Simulation summary

PbAl2ZrO6 (R32) (fixed BaAl2ZrO6 cell) was studied in SCAN, where its effective mass of electrons equals 1.37 m0.